PBEsol ΔSCF on r2SCAN+rVV10 geometries gives a surface W atom (bonded to 10 W, and to Mo of the adsorbate; level with the adsorbate-free surface's top heavy atom) beside the adsorbed product of the step MoO2Cl2 → MoO2Cl* + Cl* on clean (110) surface of tungsten (adsorbed at a surface density of 0.88 × 10¹⁴ per cm²) (remark: its lab check passed, but had no case like this; the product may have lower forms) a core-level W 4f7/2 binding energy (from the Fermi level, calibrated to one measured line) of 30.93 eV and a core-level W 4f7/2 binding-energy shift (relative to the substrate's own line) of -0.46 eV.